Computed values

Compound; Symmetry; Case; Theory; Remark; Result; expt.
monoclinic BiSb3SeTe5; Cm; +2.4% (100) biaxial strain, out-of-plane dimension fixed; r²SCAN+D3(BJ); doubtful: the gap is so narrow that the bands may be crossed or inverted; computed band gap 0.12 eV; -
ZrSi2-type TiGe2; -; -; r2SCAN meta-GGA; -; "density 6.651 g/cm^3; mean nearest-neighbor separation 2.603 Å; cell parameter a 3.656 Å; length of lattice vector b 14.35 Å; length of lattice vector c 3.677 Å; shortest Ti–X distance (X any atom) 2.671 Å"; TiGe2 (TiSi2 type, Fddd): density = 6.69 g/cm³ (X-ray)
monoclinic Li4Cl3Br; C2/m; +2.4% equibiaxial strain in (010); PBE0@PBE; -; computed band gap 7.25 eV; -
monoclinic Cs2Sn4Cl5Br5; Cm; -2.4% uniaxial strain parallel to [100]; DFT (PBE); -; "first-shell Cs bond distance (max.) 4.002 Å; average Poisson strain 0.459 %"; -